In the lab, YPO4 (I41/amd) shows a refractive index of 1.72 and a size of the birefringence of 0.095 (xenotime, at 589 nm).
Task: estimate the PBE result for tetragonal YPO<sub>4</sub>.
Answer: lowest optical phonon frequency at Γ (imaginary shown as negative) 123.5 cm⁻¹, average high-frequency dielectric constant 3.288, static refractive index n(0) averaged over directions 1.813 and extraordinary minus ordinary refractive index 0.118